Computed values

Within r²SCAN, ScTe in P63/mmc (+3% uniaxial strain along [0001]) (remark: doubtful: the average over energy may be far from the value at the Fermi level itself, and can even change the other way) is found to have a density of states N(E) averaged over approximately E_F ± 0.2 eV of 0.641 states/eV per atom.
Within LDA, Co2NiAl in Pmmm, orthorhombic (fixed Co2PtAl cell) is found to have a calculated energy band gap of 0.0 eV.